Calculated properties

a suspended 6-cation-layer-thick membrane cut parallel to the (101) plane of polar orthorhombic HfO₂ (Pmn2_1) (indexed on a 3.4 × 5.1 × 3.8 Å cell, 1×2 cell, with 1 × (O²⁻ added on the positive face and O²⁻ taken off on the negative face) per 52 Å² cell) was studied in r2SCAN+rVV10 (remark: not checked against measurements; it may have no barrier to the lower form; only metastable; the k-mesh can miss a band edge), where its ionisation energy EI on the P+ side equals 7.84 eV, its ionization potential (IP) of the negative polar face equals 7.27 eV, its electron affinity of the positive polar surface equals 4.20 eV, its electron affinity (negative polarization face) equals 3.63 eV and its calculated electronic band gap (counting any surface states) equals 3.64 eV.
Within r2SCAN+rVV10, a free-standing (111) slab of polar orthorhombic (Pca21) ZrO₂ with 5 cation layers (polar axis ∥ c, 2 O removed and 2 NH put in instead at each surface of a 46 Å² cell) (remark: the same calculation in HSE06 missed its lab check; sensitive to the arrangement of H; the k-mesh can miss a band edge) is found to have a bulk-referenced IP on the positive side of the polarization of 5.47 eV and an IE from the bulk valence band edge (P⁻ face) of 6.88 eV.
Within r2SCAN+rVV10, a free-standing (110) film of 7 cation layers cut from monoclinic (P21/c) Hf0.5Zr0.5O2 (Hf and Zr in alternate planes, bare) (remark: not checked against measurements; the k-mesh can miss a band edge) is found to have an ionization energy of the surface with the higher vacuum level of 5.76 eV, an ionization energy of the surface with the lower vacuum level of 5.62 eV, an EEA on the high-vacuum-level side of the film of 1.93 eV, an electron affinity Eea of the termination with the lower vacuum energy of 1.79 eV and a calculated electronic band gap (counting any surface states) of 3.82 eV.